First-principles data

| Crystal | Case | Functional | Remark | Mixing enthalpy ΔH_mix with respect to GeSb₂Te₄ and SnSb₂Te₄ in the same 2D structure [meV/atom] |
|---|---|---|---|---|
| SnGe₂Sb₆Te₁₂ | sheet | DFT-PBE | doubtful: the cell and its end members may not have kept one structure | 2.742 |